First-principles data

compound, space group, system, theory, net spin moment [μ_B/atom]
CoMnO6Sr2, P4/mmm, ε_biax = -1.5% in the (110) plane, PBE, 0.54